Calculated properties

formula & symmetry & functional & result \\
\hline
MgMnAs$_2$O$_7$ & #14 & r2SCAN+U & nearest neighbours (As–O) 1.67 Å; nearest neighbours (Mg–O) 2.07 Å; nearest neighbours (Mn–O) 2.10 Å \\
Mn$_3$Ir & #194 & r²SCAN & nearest neighbours (Mn–Mn) 2.67 Å; nearest neighbours (Mn–Ir) 2.69 Å \\
MgFeAs$_2$O$_7$ & #14 & r2SCAN+U & nearest neighbours (As–O) 1.66 Å; nearest neighbours (Fe–O) 1.97 Å; nearest neighbours (Mg–O) 2.06 Å \\
Fe2AsSe3 & Pm & r²SCAN & nearest neighbours (Fe–As) 2.33 Å; nearest neighbours (Fe–Se) 2.36 Å \\
CaPdAuBi & #216 & r²SCAN & nearest neighbours (Ca–Au) 3.04 Å; nearest neighbours (Ca–Pd) 3.04 Å; nearest neighbours (Pd–Bi) 3.04 Å \\
RbNp2Br7 & Cmmm & r2SCAN+rVV10 & nearest neighbours (Np–Br) 2.88 Å; nearest neighbours (Rb–Br) 3.54 Å \\
K3Po2S & P-62m & r2SCAN+rVV10 & nearest neighbours (S–S) 2.15 Å; nearest neighbours (K–S) 3.13 Å; nearest neighbours (Po–Po) 3.17 Å \\
Cs4V2O3S4 & Pnma & r2SCAN+rVV10 & nearest neighbours (V–O) 1.63 Å; nearest neighbours (V–S) 2.15 Å; nearest neighbours (Cs–O) 2.98 Å \\
W$_3$Cr$_4$ & #139 & r²SCAN & nearest neighbours (Cr–Cr) 2.61 Å; nearest neighbours (W–Cr) 2.61 Å \\
P$_2$S$_3$ & #14 & r2SCAN+rVV10 & nearest neighbours (P–S) 2.12 Å \\
LaGaSi & #109 & r²SCAN & nearest neighbours (Ga–Si) 2.40 Å; nearest neighbours (La–Si) 3.22 Å \\
Tl$_2$(HF$_2$)F & #71 & r2SCAN+rVV10 & nearest neighbours (H–F) 1.14 Å; nearest neighbours (Tl–F) 2.50 Å \\